Sc4TiIr5 (P4/mmm) by LDA (remark: doubtful) => density of states within about 0.2 eV of the Fermi energy 0.445 states/eV per atom
BaSrPtZn (11-20) surface (R3m, No. 160), 6.7 Å thick film by rMS-RPBEl => density of states within about 0.2 eV of the Fermi energy 0.687 states/eV per atom
MgMnGe, film with its surfaces parallel to the (100) planes, t ≈ 8 Å, outermost Mg atoms replaced with In by r2SCAN => density of states within about 0.2 eV of the Fermi energy 0.498 states/eV per atom, spin polarization ratio near the Fermi energy -11.31 %, largest local spin magnetic moment μ_spin 3.455 μ_B
Y2SiSe (I4_1/amd, No. 141) by r2SCAN => density of states within about 0.2 eV of the Fermi energy 0.141 states/eV per atom
Ba2Sr7 (P-3m1, No. 164) by r²SCAN+D3(BJ)+SOC => density of states within about 0.2 eV of the Fermi energy 1.408 states/eV per atom
Mg4IrPtAl2 (11-20) surface (P-6m2, No. 187), 4.3 Å thick film by PBEsol => density of states within about 0.2 eV of the Fermi energy 0.617 states/eV per atom
Ba2O (P4/nmm), (100) surface, 7.6 Å film by r²SCAN+SOC => density of states within about 0.2 eV of the Fermi energy 1.028 states/eV per atom
Sc3Pd2Zn (P4/mmm, No. 123) by LDA => density of states within about 0.2 eV of the Fermi energy 0.710 states/eV per atom